DFT results

1. (0001)-oriented Co2 Ru1 surface [P-3m1, No. 164], 18.7 Å slab: DFT (LDA) magnetic moment 0.90 μB per atom
2. Bi2 Mn1 Se2 Te2 [R3m, No. 160]: vdW-DF magnetic moment 0.71 μB per atom